DFT results

With DFT (PBEsol), we obtain for orthorhombic ordered AlP₀.₂As₀.₄Sb₀.₄ (Imm2, #44) a volume per atom of 24.6 Å^3/atom. With PET-OMAD-S+D3(BJ) (machine-learned potential), we obtain for trigonal Ga₂Mg₂Se₃Te₂ (P3̄m1, #164) a lowest q = 0 optical phonon frequency ν_opt (minus sign if imaginary) of 32.16 cm-1, a direction-averaged lattice contribution to the thermal conductivity at room temperature of 3.608 W m⁻¹ K⁻¹, a κ_ph(300 K) perpendicular to the c axis of 4.566 W m⁻¹ K⁻¹, a κ_L,c(300 K) of 1.692 W m⁻¹ K⁻¹ and an average lattice thermal conductivity of the isotopically pure crystal at room temperature of 3.696 W m⁻¹ K⁻¹. Calculations on rhombohedral MgRh (R3̄m, #166) with DFT (PBEsol) yield a density of states within about 0.4 eV of the Fermi energy of 0.796 states/eV per atom, a Hill shear modulus of 64.22 GPa, a Young's modulus (Voigt–Reuss–Hill average) of 165.3 GPa, a C11 of 226.3 GPa, a C12 of 88.02 GPa and a C13 of 73.91 GPa. With HSEsol, we obtain for rhombohedral Ba₂GaMg₃ (R3̄m, #166) a density of states within about 0.2 eV of the Fermi energy of 0.644 states/eV per atom. Calculations on cubic Mn₂NbV (Fm3̄m, #225) with DFT-LDA yield a bulk modulus B_0 of 264 GPa. Calculations on orthorhombic InLa₂Si₂ (Immm, #71) with HSE06 hybrid DFT (remark: doubtful: it includes the strain energy of another functional's geometry) yield a heat of formation of -0.73 eV per atom. With DFT-LDA, we obtain for cubic cesium auride oxide (Pm3̄m, #221) a Hill shear modulus of 6.32 GPa, a Young's modulus (Voigt–Reuss–Hill average) of 17.17 GPa, a C11 of 29.72 GPa, a C12 of 15.39 GPa, a C44 of 5.82 GPa and a VRH Poisson's ratio of 0.358. With DFT (PBEsol), we obtain for MgHgZn2S4 (I-42m) a C13 of 58.86 GPa, a C33 of 93.07 GPa, a C44 of 32.81 GPa, a VRH Poisson's ratio of 0.343, a longitudinal acoustic velocity (polycrystalline average) of 4.609 km s⁻¹ and an aggregate shear-wave velocity V_S of 2.255 km s⁻¹. Calculations on monoclinic ordered Cs₀.₅Rb₀.₂₅K₀.₂₅F (P2/m, #10) with HSE12s (remark: doubtful) yield a directional harmonic mean hole mass ⟨1/m_h*⟩⁻¹ of 2.429 mₑ. Calculations on NbRuFe4 (F-43m) with TM yield a magnetic moment per atom of 1.18 Bohr magnetons per atom. Calculations on orthorhombic Al₂GaNP₂ (Imm2, #44) with DFT-LDA yield a calculated lowest direct bandgap of 0.783 eV. Calculations on WO3 (P4/nmm) (-2.4% biaxial strain in the (100) plane) with HSE06 hybrid DFT yield a calculated E_gap of 1.74 eV. In experiments on unstrained WO3 (P21/c), the band gap is 2.72 eV. With r2SCAN meta-GGA, we obtain for orthorhombic CsCuMgSe₂ (Cmme, #67) a calculated E_gap of 2.42 eV. With PBEsol+D3(BJ), we obtain for monoclinic Br₃ClKNa₂Tl (Pm, #6) (remark: doubtful: it includes the strain energy of another functional's geometry) a heat of formation of -1.63 eV per atom. Calculations on orthorhombic Ba₂BiKO₅ (Immm, #71) with MN12-SX yield a calculated lowest direct bandgap of 3.090 eV. With HSE12s, we obtain for tetragonal IrPdTa₆ (I4/mmm, #139) a volume per atom of 17.0 Å^3/atom.